Computed values

| compound | symmetry | system | functional | result |
|---|---|---|---|---|
| GaAlP2 | P3m1 | - | DFT-PBEsol | elastic stiffness c33 180.7 GPa; elastic stiffness c44 38.64 GPa; Poisson's ratio (Voigt–Reuss–Hill average) 0.267; H$_V$ (empirical estimate) 7.231 GPa; v$_L$ (polycrystal) 6.800 km s⁻¹; transverse sound velocity v$_t$ of the polycrystalline aggregate 3.837 km s⁻¹ |
| ordered Ge$_{0.5}$Sn$_{0.5}$Se$_2$ | - | nanosheet, lattice fixed to that of HfSnSe$_4$ | DFT-PBEsol | mean distance to the closest neighbouring atom 2.619 Å; thickness between the outermost atoms 3.079 Å; ⟨d$_{NN}$⟩ (Ge site, 6-fold coordination) 2.602 Å |
| CoPt$_3$GeSi$_3$ | No. 6 | +1% (010) biaxial strain | DFT-PBE | cell length a 5.563 Å; unit cell dimension b 3.526 Å; lattice constant c 6.065 Å; density 11.18 g/cm³; mean distance to the closest neighbouring atom 2.391 Å; minimum first-shell coordination distance d$_{min}$ of Ge 2.380 Å |
| SrLaGaO4 | I4mm | - | HSE06@PBE | calculated E$_g$^dir 5.465 eV |
| La2MnSb4 | P-4m2 | +3.6% shear strain between [100] and [001] | DFT (LDA) | average DOS within approximately ±0.4 eV of the Fermi level 0.447 states/eV per atom; largest local magnetic moment (spin contribution) 3.578 Bohr magnetons |
| BaSr$_2$Zn$_3$O$_6$ | No. 5 | - | MACE-MPA-0 (machine-learned potential) | bulk modulus 82 GPa |
| ordered Hf$_{0.5}$Zr$_{0.5}$Se$_2$ | - | nanosheet, uniaxial strain of +3% parallel to the shortest primitive vector | PET-MAD-S 1.6 (machine-learned potential) | strain energy 7.011 meV per atom; uniaxial stress as force per unit width (positive for tension) 1.798 N/m |
| WMo$_2$NbTe$_8$ | No. 6 | - | rev-vdW-DF2 | volume 26.4 Å³/atom |